First-principles data

- gas-phase formation of PH₂SiH₂I and HI from SiH₂I₂ and PH₃ by protonolysis: ωB97M-V//ωB97X-D3(BJ) Eckart tunneling factor at the highest transition state (100 °C) 1.7, Eckart tunneling factor at the highest transition state (200 °C) 1.4, Eckart tunneling factor at the highest transition state (300 °C) 1.2, Eckart tunneling factor at the highest transition state (400 °C) 1.2